Calculated properties

crystal & symmetry & theory & C11 [GPa] & C12 [GPa] & C13 [GPa] & C22 [GPa] & C23 [GPa] & C33 [GPa] \\
\hline
SrHo2S4 & Pnma & DFT-r2SCAN & 95.3 & 36.8 & 39.9 & 136 & 46.4 & 127 \\